compound & symmetry & case & functional & result \\
\hline
tetragonal CH$_4$N$_2$Se & #129 & - & r2SCAN+D3(BJ) & volume 11.8 Å³ per atom \\
orthorhombic intermetallic MnFe$_3$Pd$_3$Ni & #25 & +2.4% biaxial strain in (001), no Poisson relaxation & r2SCAN meta-GGA & spin polarisation near the Fermi level -58.07 %; largest spin moment on one atom 3.958 μB; energy relative to the unstrained cell 17.88 meV/atom; mean in-plane stress, positive in tension 8.286 GPa \\
Ba2NiF6 & P-3m1 & - & DFT (PBEsol) & volume 14.0 Å³ per atom \\
tetragonal intermetallic LaPt$_2$Zn$_2$ & #123 & - & r2SCAN meta-GGA & density of states within about 0.2 eV of the Fermi level 0.458 states/eV per atom \\